| Formula | Symmetry | Case | Functional | Remark | Quadrupole coupling eQVzz/h of ⁶⁹Ga [MHz] | Net spin on the atom (in its Voronoi cell) [electrons] |
|---|---|---|---|---|---|---|
| wurtzite GaN | P63mc | Ga on N's site, charge +3, spin 1/2, about Cs symmetry, nucleus: Ga with 3 N at 1.88 to 1.93 Å and 1 Ga at 2.38 Å, 2.38 Å from the atom with the most spin | DD-PBE0 on HSE06 geometries | this charge is never the stable one | 52.9 | 0.109 |